Computed values

Formula	Case	Functional	Remark	Result
wurtzite aluminum nitride	complex formed by a beryllium dopant on an aluminum site and a magnesium dopant on an aluminum site, minimum-energy configuration at every charge state	HSE06	its two charges lie on unlike sites or axes; not checked against measurements	(0/-1) charge transition level above the VBM at -1.5% hydrostatic volume change 0.684 eV; (0/-1) charge transition level above the VBM at +1.5% hydrostatic volume change 0.801 eV; thermodynamic transition level ε(0/-1) relative to the valence band maximum under -2% biaxial strain in the (001) plane 0.977 eV; thermodynamic transition level ε(0/-1) relative to the valence band maximum under +2% biaxial strain in the (001) plane 0.516 eV; ε(0/-1) − E_VBM for the lowest-energy orientation under [100] uniaxial stress at -1% strain 0.807 eV; ε(0/-1) − E_VBM for the lowest-energy orientation under [100] uniaxial stress at +1% strain 0.714 eV
monoclinic hafnia	complex formed by a calcium dopant on a hafnium site and an oxygen-site vacancy, minimum-energy configuration at every charge state	HSE06	the supercell may bias an open shell's anisotropy; its two charges lie on unlike sites or axes; not checked against measurements	(-1/-2) charge transition level above the VBM at -1.5% hydrostatic volume change 4.962 eV; (-1/-2) charge transition level above the VBM at +1.5% hydrostatic volume change 4.933 eV; thermodynamic transition level ε(-1/-2) relative to the valence band maximum under -2% biaxial strain in the (001) plane 5.147 eV; thermodynamic transition level ε(-1/-2) relative to the valence band maximum under +2% biaxial strain in the (001) plane 4.802 eV; Fermi level above EV at which the stable charge state changes between -1 and -2, at -1% strain under uniaxial stress along [100] 4.975 eV; Fermi level above EV at which the stable charge state changes between -1 and -2, at +1% strain under uniaxial stress along [100] 4.910 eV